r2SCAN+rVV10 gives HgWAsPSe2 (space group No. 156) a calculated density of 7.98 g/cm³ and an energy of cohesion of 3.79 eV atom⁻¹. r2SCAN+U predicts that Hf3V4O16 (space group No. 122) has a calculated density of 5.79 g/cm³ and a signed distance to the hull of all other phases (positive above) of 61 meV/atom. DFT-r2SCAN predicts that SrWSiN4 (space group No. 1) has a calculated density of 5.54 g/cm³, a signed distance to the hull of all other phases (positive above) of -19 meV/atom and an energy of cohesion of 5.89 eV atom⁻¹. r2SCAN+rVV10 predicts that HgCdGa (space group No. 107) has a calculated density of 9.92 g/cm³, a signed distance to the hull of all other phases (positive above) of 114 meV/atom, an energy of cohesion of 1.59 eV atom⁻¹ and a total density of states (TDOS) at E_F of 0.37 per eV per atom.